| Formula | Symmetry | System | Method | Result |
|---|---|---|---|---|
| Y₃SbTe₆ | C2/m | - | r²SCAN+rVV10 | lowest zone-center optical phonon frequency 50 cm⁻¹; highest Γ-point phonon frequency including LO–TO splitting 194 cm⁻¹; mean wavenumber of the polar vibrational modes 87 cm⁻¹ |
| Al₂Ga₂Au₃NaS₈ | Pbam | - | r²SCANh | cell volume per atom 22.2 Å³ per atom |
| Sr2MgMoO6 | I4/m | - | Meep, on r²SCAN+U with the gap of HSE06 | wire-grid polarisation extinction ratio for 248 nm light 30.1 dB; transmittance of the wire-grid polariser at a wavelength of 248 nm 45 % |
| PtNbGe | Pnma | - | r²SCAN | formation energy -0.59 eV/atom |
| GaZnON(112̄0) surface | P3m1 | - | r²SCAN | E_surf 1.60 J/m² |
| Zr3B4N | R-3m | spin-orbit: if heavy | r²SCAN | electrical resistivity due to phonon scattering at room temperature along the least resistive direction 13.23 μΩ·cm; resistivity anisotropy ρ_max/ρ_min 1.05; ρph(77 K) from Ziman's formula (r2SCAN, with any SOC correction) 0.84 μΩ·cm; phonon-limited TCR at room temperature (r2SCAN, including any SOC correction) 0.479 % per K; r2SCAN Drude scattering time τ of electrons at room temperature, including any SOC correction 14.9 fs; Drude plasma frequency from r2SCAN, SOC-corrected where applicable 4.90 eV |
| Sb₂Te₃ | Pnma | - | r²SCAN+rVV10 | total magnetic moment per atom 0.00 μB/atom |
| Si₇P₉H₃ | P3 | - | r²SCAN, of the electrons alone, at long wavelengths | birefringence δ 0.471; refractive index 2.606 |
| Ta₂Si₂P₅ | R3m | - | r²SCAN+rVV10 | modulus of rigidity (G) 44 GPa; E-modulus 106 GPa |
| V2WO6 | P42/mnm | - | r²SCAN | formation energy -2.54 eV/atom |
| Zr₂N(310) surface | P4₂/mnm | - | r²SCAN | E_vac − EF 3.75 eV |
| chalcopyrite BeSiAs₂(116) surface | I4̄2d | - | r²SCAN | E_surf 1.14 J/m² |